{"formula": "rhombohedral GeMgN₂", "sg": "R3̄m, rhombohedral", "case": "+0.5% uniaxial strain along [1-100]", "xc": "r2SCAN+D3(BJ)", "elastic strain energy [meV atom⁻¹]": 0.313, "uniaxial stress (tension positive) [GPa]": 2.143}
{"formula": "hexagonal B₂Cu₃Y", "sg": "P6/mmm, hexagonal", "xc": "SevenNet-0 (machine-learned potential)", "bulk elastic modulus [GPa]": 188}